HSE predicts that interstitial W in monoclinic HfO2 (space group P21/c) (charge -3, spin 1/2, about C1 symmetry, nucleus: O with 4 Hf at 2.11 to 2.26 Å, 3.64 Å from the atom with the most spin) (remark: this charge is never the stable one) has a spin-up minus spin-down p occupation in the atom's PAW sphere of 0.010 electrons.